Within r2SCAN+rVV10, a single Pt adatom at a type-A step edge (square microfacet) of Hf(0001) (remark: this method missed its lab check on metal adatoms; the program warned about an electronic state; the slab's magnetism may be an artefact) is found to have an energy change on adsorbing a free atom at the step's foot (negative if bound) of -8.508 eV. Within RPBE, a single Ag adatom at an A step (with a square microfacet) of Ni(111) (remark: the same calculation in r2SCAN+rVV10 missed its lab check on metal adatoms) is found to have an energy change on adsorbing a free atom at the step's foot (negative if bound) of -2.378 eV. Within RPBE, one Mg adatom at the triangular-microfaceted B step of the Pd(111) surface (remark: the same calculation in r2SCAN+rVV10 missed its lab check on metal adatoms; the slab's magnetism may be an artefact) is found to have an energy change on adsorbing a free atom at the step's foot (negative if bound) of -2.891 eV. Within PBEsol, one Mo adatom at the triangular-microfaceted B step of the Re(0001) surface (remark: the same calculation in r2SCAN+rVV10 missed its lab check on metal adatoms) is found to have an energy change on adsorbing a free atom at the step's foot (negative if bound) of -6.679 eV. a single Pd adatom at a type-A step edge (square microfacet) of Ag(111) was studied in r2SCAN+rVV10 (remark: this method missed its lab check on metal adatoms), where its energy change on adsorbing a free atom at the step's foot (negative if bound) equals -3.945 eV. Within RPBE, a single Sn adatom at a close-packed step of Mo(110) (remark: the same calculation in r2SCAN+rVV10 missed its lab check on metal adatoms) is found to have an energy change on adsorbing a free atom at the step's foot (negative if bound) of -4.476 eV. a single hafnium adatom at a close-packed step of Nb(110) was studied in RPBE (remark: the same calculation in r2SCAN+rVV10 missed its lab check on metal adatoms; the slab's magnetism may be an artefact), where its energy change on adsorbing a free atom at the step's foot (negative if bound) equals -5.881 eV. Within PBEsol, one Fe adatom at the triangular-microfaceted B step of the Cu(111) surface (remark: the same calculation in r2SCAN+rVV10 missed its lab check on metal adatoms) is found to have an energy change on adsorbing a free atom at the step's foot (negative if bound) of -4.170 eV. Within RPBE, a single Ni adatom at a type-A step edge (square microfacet) of Pt(111) (remark: the same calculation in r2SCAN+rVV10 missed its lab check on metal adatoms) is found to have an energy change on adsorbing a free atom at the step's foot (negative if bound) of -4.018 eV. Within r2SCAN+rVV10, a single In adatom at a type-A step edge (square microfacet) of Zn(0001) (remark: this method missed its lab check on metal adatoms) is found to have an energy change on adsorbing a free atom at the step's foot (negative if bound) of -2.697 eV. Within RPBE, one Hf adatom at the triangular-microfaceted B step of the Ru(0001) surface (remark: the same calculation in r2SCAN+rVV10 missed its lab check on metal adatoms) is found to have an energy change on adsorbing a free atom at the step's foot (negative if bound) of -7.004 eV. Within PBEsol, a single Al adatom at a B step (with a triangular microfacet) of Ir(111) (remark: the same calculation in r2SCAN+rVV10 missed its lab check on metal adatoms) is found to have an energy change on adsorbing a free atom at the step's foot (negative if bound) of -5.754 eV.